Relaxed structures from a DFT study of As on Si's site next to Te on Si's site in Si (Fd-3m)

They can include metastable forms and reference structures, such as a clean host or a free molecule. Learned potentials proposed many of the starting structures, and made any amorphous part.

A periodic cell (AsSi254Te, charge +1), relaxed in DD-r2SCAN (8.5% exact exchange):
256
Lattice="-10.8755 10.8755 10.8755 10.8755 -10.8755 10.8755 10.8755 10.8755 -10.8755" pbc="T T T"
Si 9.51 9.514 -9.499
Si 9.51 12.218 -6.795
Si 12.162 9.38 -6.661
Si 13.63 8.101 -5.382
Si 8.15 8.156 -5.437
Si 10.862 10.88 -5.408
Si 5.433 16.313 -5.435
Si 9.512 4.073 -4.073
Si 6.793 6.795 -4.076
Si 12.226 6.769 -4.05
Si 4.078 9.518 -4.08
Si 9.504 9.504 -4.063
Si 6.796 12.237 -4.083
Si 5.434 2.724 -2.719
Si 10.875 2.716 -2.717
Si 8.155 5.437 -2.718
Si 13.595 5.422 -2.703
Si 5.44 8.161 -2.718
Si 10.874 8.152 -2.709
Si 2.72 10.876 -2.719
Si 8.151 10.881 -2.716
Si 5.437 13.595 -2.72
Si 9.517 1.357 -1.358
Si 6.794 4.077 -1.358
Si 12.232 4.07 -1.351
Si 17.666 4.077 -1.358
Si 4.075 6.803 -1.367
Si 9.512 6.792 -1.354
Si 14.949 6.794 -1.352
Si 1.361 9.518 -1.36
Si 6.796 9.518 -1.359
Si 12.231 9.512 -1.351
Si 4.079 12.234 -1.361
Si 1.361 14.953 -1.358
Si 4.089 17.658 -1.371
Si 2.768 2.81 -0.091
Si 10.878 0 -0.002
Si 8.16 2.721 -0.002
Si 13.596 2.716 0.003
Si 5.434 5.438 -0.005
Si 10.875 5.436 0.003
Si 16.309 5.439 0.003
Si 2.72 8.159 -0.002
Si 8.154 8.157 0
Si 13.593 8.156 0.005
Si 0.002 10.873 0.003
Si 5.437 10.876 0
Si 10.873 10.875 0.003
Si 2.718 13.591 -0.002
Si 5.442 16.303 -0.001
Si 2.713 19.003 -0.013
As 0.719 1.999 0.72
Si 14.953 -1.358 1.358
Si 6.815 1.354 1.365
Si 12.235 1.362 1.357
Si 17.663 1.367 1.352
Si 4.08 4.084 1.377
Si 9.517 4.077 1.362
Si 14.951 4.079 1.362
Si 1.351 6.806 1.352
Si 6.792 6.798 1.357
Si 12.233 6.796 1.362
Si -1.361 9.518 1.362
Si 4.077 9.517 1.358
Si 9.514 9.514 1.361
Si 1.357 12.234 1.357
Si 6.798 12.232 1.358
Si 4.082 14.945 1.357
Si -1.359 14.953 1.362
Si 1.364 17.654 1.365
Si 10.88 -2.72 2.718
Si 16.311 -2.718 2.717
Te 2.676 0.043 2.676
Si 8.174 -0.004 2.723
Si 13.596 0.007 2.712
Si 19.016 0.003 2.716
Si 5.467 2.732 2.714
Si 10.878 2.721 2.719
Si 16.31 2.721 2.721
Si 8.159 5.442 2.714
Si 13.593 5.438 2.72
Si 2.715 5.453 2.716
Si -0.003 8.159 2.721
Si 5.437 8.158 2.717
Si 10.875 8.157 2.719
Si -2.72 10.876 2.72
Si 2.711 10.874 2.712
Si 8.155 10.874 2.718
Si -0.002 13.591 2.719
Si 5.438 13.589 2.718
Si 2.722 16.296 2.723
Si -0.013 19.003 2.714
Si -0.092 2.81 2.769
Si 14.954 -4.077 4.077
Si 6.827 -1.367 4.086
Si 17.667 -1.36 4.079
Si 12.236 -1.347 4.066
Si 9.524 1.363 4.083
Si 14.953 1.361 4.078
Si 1.376 4.084 4.081
Si 6.811 4.09 4.09
Si 12.235 4.08 4.08
Si -1.368 6.803 4.076
Si 4.079 6.802 4.079
Si 9.516 6.798 4.076
Si -4.08 9.518 4.079
Si 1.357 9.517 4.078
Si 6.795 9.516 4.077
Si -1.362 12.234 4.08
Si 4.065 12.233 4.066
Si 9.515 12.233 4.077
Si 1.356 14.945 4.082
Si 6.8 14.947 4.075
Si 4.086 17.642 4.086
Si -1.371 17.658 4.09
Si 4.214 1.432 4.215
Si 8.172 -2.73 5.449
Si 13.597 -2.699 5.418
Si 10.88 0.001 5.439
Si 16.311 0.002 5.437
Si -2.72 2.724 5.434
Si 8.166 2.72 5.443
Si 13.593 2.719 5.438
Si -0.006 5.438 5.434
Si 5.438 5.443 5.439
Si 10.874 5.439 5.437
Si -2.719 8.161 5.441
Si 2.716 8.158 5.437
Si 8.157 8.154 5.434
Si 13.591 8.157 5.436
Si -0.001 10.876 5.438
Si 5.417 10.873 5.418
Si 10.872 10.874 5.436
Si -2.721 13.595 5.437
Si 2.717 13.589 5.439
Si 8.155 13.592 5.434
Si -5.436 16.313 5.434
Si -0.002 16.303 5.443
Si 5.449 16.297 5.449
Si 5.492 -0.036 5.493
Si 2.713 2.732 5.467
Si 14.951 -6.789 6.792
Si 6.803 -4.084 6.803
Si 12.231 -4.045 6.764
Si 4.086 -1.367 6.828
Si 9.522 -1.356 6.801
Si 1.364 1.354 6.816
Si 6.824 1.367 6.825
Si 12.237 1.361 6.799
Si -1.359 4.077 6.795
Si 4.089 4.09 6.812
Si 9.521 4.082 6.802
Si 14.951 4.078 6.797
Si -4.077 6.795 6.794
Si 1.356 6.798 6.793
Si 6.799 6.801 6.799
Si 12.232 6.802 6.797
Si -1.36 9.518 6.797
Si 4.076 9.516 6.796
Si 9.508 9.519 6.792
Si -4.083 12.237 6.797
Si 1.357 12.232 6.799
Si 6.763 12.239 6.764
Si 4.074 14.947 6.801
Si 13.596 -5.386 8.105
Si 8.104 10.874 8.105
Si 10.873 -8.154 8.153
Si 8.161 -5.443 8.162
Si 5.449 -2.73 8.173
Si 10.878 -2.715 8.156
Si 2.722 -0.004 8.175
Si 8.172 -0.002 8.172
Si -0.003 2.721 8.161
Si 5.442 2.72 8.167
Si 10.878 2.718 8.159
Si -2.719 5.437 8.155
Si 2.713 5.442 8.16
Si 8.157 5.439 8.158
Si 13.588 5.435 8.152
Si -5.438 8.156 8.151
Si -0.001 8.157 8.155
Si 5.433 8.154 8.157
Si 10.869 8.16 8.156
Si -2.716 10.881 8.152
Si 2.718 10.874 8.156
Si 5.433 13.592 8.156
Si 12.242 -6.737 9.456
Si 9.517 -4.072 9.517
Si 6.8 -1.356 9.523
Si -1.359 1.357 9.517
Si 4.082 1.363 9.525
Si 9.524 1.362 9.525
Si -4.074 4.073 9.513
Si 1.361 4.077 9.517
Si 6.801 4.082 9.522
Si -1.354 6.792 9.513
Si 4.076 6.798 9.517
Si 9.517 6.8 9.518
Si -9.5 9.514 9.511
Si -4.064 9.504 9.505
Si 1.36 9.514 9.515
Si 6.791 9.519 9.508
Si -6.795 12.218 9.511
Si 4.076 12.233 9.515
Si 9.455 12.227 9.456
Si 10.783 10.826 10.784
Si 8.152 -8.154 10.873
Si 10.873 -5.434 10.873
Si 8.155 -2.715 10.878
Si 5.438 0.001 10.881
Si -2.718 2.716 10.876
Si 2.718 2.721 10.879
Si 8.158 2.718 10.878
Si 0.002 5.436 10.876
Si 5.437 5.439 10.875
Si 10.873 5.434 10.873
Si -2.71 8.152 10.875
Si 2.718 8.157 10.876
Si 8.156 8.16 10.87
Si -5.409 10.88 10.863
Si 5.435 10.874 10.873
Si 9.455 -6.737 12.243
Si 6.763 -4.045 12.231
Si 4.065 -1.347 12.237
Si 1.356 1.362 12.236
Si 6.798 1.361 12.238
Si -1.351 4.07 12.233
Si 4.079 4.08 12.236
Si -4.051 6.769 12.227
Si 1.362 6.796 12.234
Si 6.796 6.802 12.233
Si -6.661 9.38 12.163
Si -1.351 9.512 12.232
Si 8.104 -5.386 13.596
Si 5.417 -2.699 13.597
Si 2.711 0.007 13.596
Si 0.002 2.716 13.597
Si 5.437 2.719 13.594
Si -2.704 5.422 13.596
Si 2.72 5.438 13.594
Si 8.151 5.435 13.589
Si -5.383 8.101 13.631
Si 6.791 -6.789 14.951
Si 4.076 -4.077 14.955
Si 1.357 -1.358 14.953
Si 4.077 1.361 14.953
Si 1.361 4.079 14.952
Si 6.796 4.078 14.952
Si -1.353 6.794 14.95
Si 5.437 0.002 16.312
Si 2.72 2.721 16.311
Si 0.002 5.439 16.31
Si 4.079 -1.36 17.668
Si 1.351 1.367 17.664
Si -1.359 4.077 17.667
Si 2.715 0.003 19.017

A periodic cell (AsSi254Te, charge +2, net moment 1 μB), relaxed in r2SCAN:
256
Lattice="-10.8885 10.8885 10.8885 10.8885 -10.8885 10.8885 10.8885 10.8885 -10.8885" pbc="T T T"
Si 9.511 12.237 -6.812
Si 12.136 9.352 -6.63
Si 13.647 8.097 -5.375
Si 8.158 8.165 -5.443
Si 10.865 10.905 -5.41
Si 9.522 4.078 -4.079
Si 6.8 6.803 -4.08
Si 4.081 9.529 -4.083
Si 9.51 9.516 -4.066
Si 6.804 12.248 -4.086
Si 12.239 6.767 -4.044
Si 5.444 2.73 -2.724
Si 10.889 2.72 -2.721
Si 8.165 5.445 -2.722
Si 13.614 5.421 -2.699
Si 5.444 8.17 -2.723
Si 10.887 8.163 -2.712
Si 2.723 10.89 -2.723
Si 8.159 10.892 -2.714
Si 5.445 13.61 -2.725
Si 6.805 4.082 -1.36
Si 17.677 4.092 -1.37
Si 4.08 6.812 -1.364
Si 9.522 6.801 -1.355
Si 14.966 6.803 -1.353
Si 1.362 9.532 -1.362
Si 6.801 9.526 -1.358
Si 12.245 9.524 -1.351
Si 4.085 12.248 -1.364
Si 9.526 12.247 -1.358
Si 1.363 14.968 -1.361
Si 6.809 14.966 -1.365
Si 4.094 17.677 -1.378
Si 12.245 4.07 -1.348
Si 2.75 2.83 -0.108
Si 8.174 2.726 -0.004
Si 13.61 2.716 0.006
Si 19.028 2.73 -0.007
Si 5.444 5.446 -0.007
Si 10.889 5.444 0.002
Si 16.325 5.446 0.005
Si 2.724 8.174 -0.003
Si 8.163 8.165 0
Si 13.608 8.166 0.006
Si 0.006 10.889 0.006
Si 5.443 10.89 0
Si 10.885 10.888 0.004
Si 2.722 13.606 -0.002
Si 5.447 16.323 -0.001
Si 2.704 19.021 -0.022
As 1.084 1.638 1.085
Si 14.968 -1.361 1.361
Si 20.4 -1.354 1.374
Si 6.828 1.357 1.366
Si 12.249 1.359 1.363
Si 17.676 1.366 1.356
Si 4.075 4.099 1.374
Si 9.53 4.084 1.364
Si 14.966 4.084 1.363
Si 1.355 6.822 1.356
Si 6.801 6.806 1.363
Si 12.247 6.804 1.364
Si -1.362 9.532 1.363
Si 4.083 9.531 1.361
Si 9.524 9.525 1.362
Si 1.362 12.249 1.363
Si 6.806 12.247 1.359
Si -1.362 14.968 1.364
Si 4.086 14.962 1.357
Si 1.365 17.67 1.366
Si 8.187 -0.003 2.725
Si 13.61 0.002 2.72
Si 19.03 0.003 2.719
Si 5.478 2.745 2.705
Si 10.892 2.725 2.723
Si 16.325 2.725 2.725
Si 13.608 5.445 2.724
Si 2.719 5.469 2.719
Si 8.173 5.451 2.718
Si -0.004 8.174 2.725
Si 5.444 8.17 2.72
Si 10.888 8.167 2.721
Si -2.724 10.89 2.724
Si 2.719 10.888 2.72
Si 8.165 10.887 2.72
Si -0.003 13.606 2.723
Si 5.444 13.605 2.721
Si 2.724 16.312 2.725
Si -0.023 19.021 2.705
Te 2.789 -0.067 2.79
Si -0.109 2.83 2.75
Si 14.97 -4.083 4.082
Si 6.837 -1.366 4.089
Si 12.25 -1.355 4.077
Si 17.683 -1.365 4.087
Si 9.537 1.365 4.087
Si 14.968 1.361 4.083
Si 1.373 4.099 4.076
Si 6.822 4.1 4.095
Si 12.25 4.086 4.086
Si 17.687 4.086 4.081
Si -1.365 6.812 4.081
Si 4.086 6.815 4.087
Si 9.53 6.809 4.084
Si -4.084 9.529 4.082
Si 1.361 9.531 4.083
Si 6.805 9.529 4.082
Si -1.364 12.248 4.086
Si 4.076 12.249 4.077
Si 9.526 12.248 4.078
Si 1.356 14.962 4.087
Si 6.807 14.964 4.078
Si -1.378 17.677 4.095
Si 4.088 17.661 4.089
Si 4.258 1.474 4.258
Si 13.613 -2.71 5.432
Si 10.894 0.002 5.445
Si 16.328 0.002 5.445
Si -2.725 2.73 5.444
Si 8.176 2.723 5.448
Si 13.609 2.722 5.444
Si -0.008 5.446 5.444
Si 10.888 5.447 5.445
Si 16.329 5.445 5.445
Si 5.445 5.452 5.445
Si -2.724 8.17 5.445
Si 2.719 8.17 5.445
Si 8.165 8.166 5.441
Si 13.608 8.166 5.44
Si -0.001 10.89 5.444
Si 5.431 10.886 5.432
Si 10.885 10.886 5.437
Si -2.726 13.61 5.445
Si 2.72 13.605 5.445
Si 8.164 13.606 5.437
Si -0.002 16.323 5.448
Si 8.182 -2.732 5.454
Si 5.513 -0.037 5.513
Si 2.704 2.745 5.478
Si 5.454 16.316 5.454
Si 6.806 -4.084 6.807
Si 12.245 -4.061 6.783
Si 4.088 -1.366 6.838
Si 9.534 -1.356 6.808
Si 1.365 1.357 6.829
Si 6.843 1.371 6.844
Si 12.251 1.363 6.806
Si -1.36 4.082 6.806
Si 4.094 4.1 6.822
Si 9.532 4.088 6.809
Si 14.972 4.08 6.802
Si -4.081 6.803 6.801
Si 1.362 6.806 6.802
Si 6.807 6.81 6.808
Si 12.251 6.809 6.805
Si -1.358 9.526 6.802
Si 4.081 9.529 6.805
Si 9.524 9.53 6.799
Si -4.087 12.248 6.805
Si 1.359 12.247 6.806
Si 6.783 12.254 6.783
Si 4.077 14.964 6.808
Si 13.616 -5.408 8.13
Si 8.129 10.883 8.13
Si 8.166 -5.444 8.166
Si 5.454 -2.732 8.183
Si 10.892 -2.715 8.164
Si 2.724 -0.003 8.188
Si 8.189 -0.004 8.19
Si -0.005 2.726 8.174
Si 5.447 2.723 8.177
Si 10.89 2.721 8.167
Si -2.723 5.445 8.166
Si 8.165 5.444 8.166
Si 13.606 5.437 8.159
Si 2.718 5.451 8.174
Si -5.444 8.165 8.159
Si 0 8.165 8.164
Si 5.44 8.166 8.166
Si 10.88 8.166 8.165
Si -2.715 10.892 8.159
Si 2.72 10.887 8.165
Si 5.437 13.606 8.164
Si 12.22 -6.743 9.466
Si 9.518 -4.067 9.519
Si 6.807 -1.356 9.535
Si 4.086 1.365 9.537
Si 9.54 1.365 9.541
Si 1.363 4.084 9.531
Si 6.809 4.088 9.533
Si -1.356 6.801 9.523
Si 4.084 6.809 9.531
Si 9.528 6.805 9.529
Si -4.067 9.516 9.511
Si 1.362 9.525 9.525
Si 6.798 9.53 9.525
Si -6.813 12.237 9.512
Si -1.358 12.247 9.527
Si 4.078 12.248 9.527
Si 9.465 12.279 9.466
Si 10.78 10.86 10.781
Si 10.88 -5.418 10.881
Si 8.164 -2.715 10.893
Si 5.444 0.002 10.894
Si -2.722 2.72 10.89
Si 2.722 2.725 10.893
Si 8.166 2.721 10.891
Si 0.001 5.444 10.889
Si 5.445 5.447 10.889
Si 10.884 5.436 10.885
Si -2.713 8.163 10.888
Si 2.72 8.167 10.889
Si 8.164 8.166 10.881
Si -5.411 10.905 10.866
Si 0.004 10.888 10.886
Si 5.436 10.886 10.886
Si -6.631 9.352 12.137
Si 9.465 -6.743 12.22
Si 6.783 -4.061 12.245
Si 1.362 1.359 12.25
Si -1.349 4.07 12.246
Si -4.045 6.767 12.24
Si 1.363 6.804 12.248
Si -1.352 9.524 12.245
Si 4.076 -1.355 12.251
Si 6.806 1.363 12.252
Si 4.085 4.086 12.251
Si 6.805 6.809 12.252
Si 8.129 -5.408 13.617
Si 5.431 -2.71 13.614
Si 2.719 0.002 13.611
Si 0.006 2.716 13.611
Si 5.443 2.722 13.61
Si -2.7 5.421 13.615
Si 2.723 5.445 13.609
Si 8.159 5.437 13.607
Si -5.376 8.097 13.648
Si 0.005 8.166 13.609
Si 5.44 8.166 13.609
Si 4.081 -4.083 14.97
Si 1.361 -1.361 14.969
Si 4.083 1.361 14.969
Si 1.362 4.084 14.967
Si 6.801 4.08 14.973
Si -1.354 6.803 14.967
Si 5.444 0.002 16.329
Si 2.724 2.725 16.325
Si 0.004 5.446 16.326
Si 5.444 5.445 16.33
Si 4.086 -1.365 17.684
Si 1.355 1.366 17.677
Si -1.37 4.092 17.678
Si 4.08 4.086 17.688
Si 2.719 0.003 19.03
Si -0.008 2.73 19.029
Si 1.373 -1.354 20.401

A periodic cell (AsSi254Te, charge +1), relaxed in r2SCAN:
256
Lattice="-10.8885 10.8885 10.8885 10.8885 -10.8885 10.8885 10.8885 10.8885 -10.8885" pbc="T T T"
Si 9.521 9.524 -9.51
Si 9.521 12.232 -6.801
Si 12.175 9.39 -6.668
Si 13.646 8.111 -5.389
Si 8.16 8.166 -5.443
Si 10.875 10.893 -5.414
Si 5.439 16.332 -5.441
Si 9.523 4.078 -4.078
Si 6.801 6.803 -4.081
Si 12.241 6.778 -4.055
Si 4.083 9.529 -4.084
Si 9.515 9.516 -4.068
Si 6.804 12.252 -4.087
Si 5.441 2.728 -2.723
Si 10.888 2.719 -2.72
Si 8.165 5.444 -2.721
Si 13.612 5.429 -2.706
Si 5.446 8.171 -2.722
Si 10.887 8.162 -2.712
Si 2.723 10.889 -2.723
Si 8.161 10.894 -2.719
Si 5.443 13.611 -2.723
Si 9.528 1.359 -1.36
Si 6.802 4.082 -1.36
Si 12.247 4.074 -1.352
Si 17.687 4.082 -1.36
Si 4.08 6.811 -1.369
Si 9.523 6.801 -1.355
Si 14.967 6.802 -1.354
Si 1.362 9.529 -1.362
Si 6.804 9.529 -1.36
Si 12.246 9.523 -1.352
Si 4.084 12.248 -1.362
Si 1.363 14.971 -1.36
Si 4.094 17.679 -1.372
Si 2.774 2.815 -0.093
Si 10.891 0 -0.002
Si 8.17 2.725 -0.002
Si 13.612 2.72 0.003
Si 19.049 2.725 -0.002
Si 5.441 5.445 -0.006
Si 10.888 5.442 0.003
Si 16.328 5.445 0.003
Si 2.723 8.169 -0.002
Si 8.164 8.167 0
Si 13.609 8.166 0.005
Si 0.002 10.886 0.003
Si 5.443 10.889 0
Si 10.886 10.888 0.003
Si 2.722 13.607 -0.002
Si 5.448 16.323 -0.001
Si 2.717 19.025 -0.013
As 0.723 1.999 0.723
Si 14.97 -1.36 1.359
Si 6.823 1.356 1.367
Si 12.25 1.363 1.359
Si 17.684 1.369 1.354
Si 4.086 4.089 1.378
Si 9.528 4.082 1.363
Si 14.969 4.084 1.363
Si 1.353 6.814 1.354
Si 6.801 6.806 1.359
Si 12.248 6.804 1.364
Si -1.362 9.529 1.363
Si 4.082 9.528 1.359
Si 9.525 9.526 1.362
Si 1.358 12.249 1.359
Si 6.806 12.247 1.36
Si -1.361 14.971 1.363
Si 4.087 14.963 1.358
Si 1.366 17.675 1.367
Si 10.893 -2.723 2.721
Si 16.331 -2.722 2.72
Te 2.673 0.048 2.674
Si 8.183 -0.004 2.726
Si 13.612 0.007 2.715
Si 19.039 0.003 2.719
Si 5.474 2.735 2.718
Si 10.891 2.724 2.722
Si 16.33 2.725 2.724
Si 8.169 5.449 2.717
Si 13.609 5.445 2.724
Si 2.718 5.459 2.719
Si -0.003 8.169 2.724
Si 5.443 8.168 2.72
Si 10.888 8.167 2.722
Si -2.723 10.889 2.724
Si 2.714 10.887 2.715
Si 8.165 10.887 2.722
Si -0.002 13.607 2.722
Si 5.444 13.605 2.721
Si 2.725 16.315 2.726
Si -0.014 19.025 2.718
Si -0.094 2.815 2.775
Si 14.972 -4.082 4.081
Si 6.835 -1.369 4.091
Si 17.689 -1.362 4.084
Si 12.251 -1.349 4.071
Si 9.535 1.364 4.087
Si 14.97 1.363 4.082
Si 1.378 4.089 4.087
Si 6.82 4.095 4.095
Si 12.25 4.085 4.085
Si -1.369 6.811 4.081
Si 4.084 6.81 4.084
Si 9.527 6.806 4.081
Si -4.085 9.529 4.084
Si 1.359 9.528 4.082
Si 6.803 9.527 4.081
Si -1.363 12.248 4.085
Si 4.07 12.247 4.071
Si 9.526 12.248 4.082
Si 1.357 14.963 4.087
Si 6.808 14.965 4.08
Si -1.373 17.679 4.095
Si 4.091 17.663 4.091
Si 4.22 1.435 4.221
Si 13.613 -2.702 5.424
Si 10.893 0.001 5.445
Si 16.331 0.002 5.444
Si -2.724 2.728 5.441
Si 8.176 2.723 5.449
Si 13.61 2.722 5.444
Si -0.006 5.445 5.441
Si 5.444 5.45 5.445
Si 10.887 5.446 5.444
Si -2.722 8.171 5.447
Si 2.719 8.168 5.444
Si 8.166 8.164 5.44
Si 13.608 8.167 5.443
Si -0.001 10.889 5.444
Si 5.424 10.886 5.424
Si 10.885 10.887 5.442
Si -2.724 13.611 5.444
Si 2.72 13.605 5.445
Si 8.165 13.608 5.44
Si -5.442 16.332 5.44
Si -0.002 16.323 5.449
Si 8.182 -2.733 5.456
Si 5.499 -0.036 5.499
Si 2.717 2.735 5.474
Si 5.455 16.317 5.456
Si 14.969 -6.798 6.799
Si 6.811 -4.089 6.811
Si 12.245 -4.05 6.772
Si 4.091 -1.369 6.836
Si 9.534 -1.357 6.809
Si 1.366 1.356 6.824
Si 6.832 1.369 6.833
Si 12.252 1.362 6.807
Si -1.36 4.082 6.803
Si 4.094 4.095 6.821
Si 9.532 4.087 6.81
Si 14.969 4.083 6.805
Si -4.082 6.803 6.802
Si 1.358 6.806 6.801
Si 6.807 6.809 6.807
Si 12.246 6.809 6.804
Si -1.361 9.529 6.805
Si 4.081 9.527 6.804
Si 9.519 9.53 6.799
Si 1.359 12.247 6.807
Si -4.088 12.252 6.804
Si 6.772 12.253 6.772
Si 4.079 14.965 6.809
Si 13.612 -5.393 8.115
Si 8.114 10.886 8.115
Si 10.885 -8.164 8.162
Si 8.171 -5.449 8.172
Si 5.455 -2.733 8.183
Si 10.891 -2.718 8.165
Si 2.725 -0.004 8.184
Si 8.181 -0.002 8.182
Si -0.003 2.725 8.171
Si 5.448 2.723 8.176
Si 10.891 2.722 8.169
Si -2.722 5.444 8.165
Si 2.716 5.449 8.17
Si 8.166 5.445 8.167
Si 13.605 5.441 8.162
Si -5.444 8.166 8.161
Si -0.001 8.167 8.165
Si 5.439 8.164 8.167
Si 10.882 8.169 8.165
Si -2.72 10.894 8.162
Si 2.721 10.887 8.166
Si 5.44 13.608 8.165
Si 12.256 -6.745 9.467
Si 9.528 -4.077 9.528
Si 6.808 -1.357 9.534
Si -1.361 1.359 9.529
Si 4.087 1.364 9.536
Si 9.536 1.363 9.536
Si -4.079 4.078 9.524
Si 1.363 4.082 9.529
Si 6.809 4.087 9.533
Si -1.356 6.801 9.524
Si 4.081 6.806 9.528
Si 9.528 6.808 9.529
Si -9.511 9.524 9.521
Si -4.069 9.516 9.516
Si 1.362 9.526 9.526
Si 6.799 9.53 9.52
Si -6.802 12.232 9.521
Si 4.081 12.248 9.527
Si 9.466 12.243 9.467
Si 10.795 10.836 10.795
Si 10.885 -5.439 10.886
Si 8.165 -2.718 10.891
Si 5.444 0.001 10.894
Si -2.721 2.719 10.889
Si 2.722 2.724 10.892
Si 8.168 2.722 10.891
Si 0.002 5.442 10.889
Si 5.443 5.446 10.888
Si 10.885 5.44 10.886
Si -2.713 8.162 10.888
Si 2.721 8.167 10.889
Si 8.165 8.169 10.883
Si -5.415 10.893 10.876
Si 5.441 10.887 10.886
Si 6.772 -4.05 12.246
Si -1.353 4.074 12.247
Si -4.056 6.778 12.242
Si 1.363 6.804 12.248
Si 6.804 6.809 12.247
Si -6.668 9.39 12.176
Si -1.353 9.523 12.247
Si 9.466 -6.745 12.257
Si 4.07 -1.349 12.252
Si 1.358 1.363 12.25
Si 6.806 1.362 12.252
Si 4.084 4.085 12.251
Si 8.114 -5.393 13.613
Si 5.424 -2.702 13.613
Si 2.714 0.007 13.612
Si 0.002 2.72 13.613
Si 5.443 2.722 13.61
Si -2.707 5.429 13.612
Si 2.723 5.445 13.61
Si 8.161 5.441 13.605
Si -5.39 8.111 13.646
Si 6.799 -6.798 14.969
Si 4.081 -4.082 14.972
Si 1.359 -1.36 14.971
Si 4.082 1.363 14.971
Si 1.362 4.084 14.97
Si 6.804 4.083 14.97
Si -1.355 6.802 14.968
Si 5.443 0.002 16.331
Si 2.723 2.725 16.331
Si 0.002 5.445 16.329
Si 4.084 -1.362 17.689
Si 1.353 1.369 17.685
Si -1.361 4.082 17.687
Si 2.718 0.003 19.04
